Task: estimate the GGA-PBEsol result for Pb₂HgS₂Cl₂ (space group C2/m, No. 12) (biaxially strained by +3% in the (001) plane) (remark: doubtful: it relaxed to a cell whose proportions differ from the given one's by over 8%).
Answer: volume 29.5 Å³ per atom